formula  case  method  remark  result
Si(100)-(2×1), with one Cl on each dimer atom  etch step (*Si)2(*SiCl)Si• + CF3I(g) → (*Si)2(*SiCl)SiI + CF3(g) (the dangling bond taking I from CF3I), 1.18 nm² cell  r2SCAN+rVV10  -  Δμ per cell along the outward normal (final minus initial surface, any gaseous product removed) 0.02 e Å
β-Si3N4(0001) slab capped with 6.0 NH2/nm² and 6.0 NH/nm²  etch step (*N)SnF3 + HCl(g) → *NH + SnClF3(g) (HCl breaking the last Sn-N back bond; once the site has reacted with 2 HF; Sn in place of the reacting Si atom; the site also has a dative bond to *NH; the site also has a dative bond to *NH2), lateral cell size: 1.50 nm²  r2SCAN+rVV10  -  Δμ per cell along the outward normal (final minus initial surface, any gaseous product removed) 0.88 e Å
OH-terminated SiO2(101) (α-cristobalite, single silanols, 4.9 OH nm⁻²)  etch step (*O)3Si(SH) + HCl(g) → (*O)2SiCl(SH) + *OH (HCl breaking the Si-O back bond), lateral cell size: 1.63 nm²  r2SCAN+rVV10  -  outward dipole moment of the cell with the products adsorbed, relative to the unreacted surface -0.02 e Å
Br-terminated Ge(100)-(2×1) (one Br per dimer atom)  etch step (*Ge)2GeBr2 + HF(g) → (*Ge)GeBr2F + *GeH (HF breaking the Ge-Ge back bond; once the site has reacted with 1 Br2), lateral cell size: 1.28 nm²  r2SCAN+rVV10  includes the strain of a crowded layer; other bonds change too; the saddle covers only a later part of the step  transition-state shift in the cell's outward dipole moment, referenced to the surface before the step -0.50 e Å; q_Hirshfeld(reacting F, TS) -0.21 e; q_Hirshfeld(reacting H, TS) 0.01 e
hydrogen-passivated Si0.5Ge0.5(100)-2×1 surface with a single H bonded to every dimer atom  etch step (*Si)SiH3 + *Ge-H → *Si + *Ge + SiH4(g) (SiH4 leaving, with a neighbour's H; once the site has reacted with 2 H2), site: Si, initial bonds (Å): H 1.48, H 1.48, H 1.49, Si 2.35, bond broken: 2.35 Å, cell area: 1.22 nm²  r2SCAN+rVV10  one random arrangement of the alloy  transition-state shift in the cell's outward dipole moment, referenced to the surface before the step 0.09 e Å; q_Hirshfeld(reacting Ge, TS) 0.13 e; q_Hirshfeld(reacting H, TS) -0.08 e
H-covered AlN(000-1)  reaction GaH(g) → GaH* (adsorption of a growth species), H on three top atoms in four, 1.00 nm² cell  r2SCAN+rVV10  -  change in the cell's outward dipole (with the molecule adsorbed, from the slab before adsorption) -0.65 e Å